First-principles data

When MgZn3Se3Te in P3m1 is calculated with HSE06, the computed largest Eg near the Fermi energy is 1.571 eV and the computed HOMO-LUMO energy gap ΔEHL is 1.571 eV.

We ran LDA+SOC on a sheet of As in P-3m1 (1 layer) and found that its computed band-gap energy is 1.42 eV. Experimentally, bulk As (grey amorphous) has a band gap of 1.2 eV (300 K).

When a two-dimensional crystal of monoclinic AgGaP2S6 in C2, no. 5 (2-layer) is calculated with PBEsol+D3(BJ), the electron affinity (EA) is 4.57 eV.

We ran r²SCAN+D3(BJ) on a two-dimensional crystal of rhombohedral LaH2Cl in R-3m, no. 166 (3-layer) and found that its electron affinity (EA) is 3.84 eV.

We ran r2SCAN on tetragonal intermetallic Y5Ir4Ni in P4/mmm, no. 123 and found that its formation enthalpy is -0.77 eV atom⁻¹.

We ran r2SCAN on Zn3HgSe4 in Cm and found that its me* is 0.09 mₑ.

When the (100) surface of Sc5AsSe5 in C2/m (11.4 Å film) is calculated with r2SCAN, the γ_surf is 1.32 J/m^2.

When the (100) surface of FePt3Ga in C2/c (6.5 Å film) is calculated with PBEsol (remark: doubtful), the near-EF spin polarization is -25.53 %.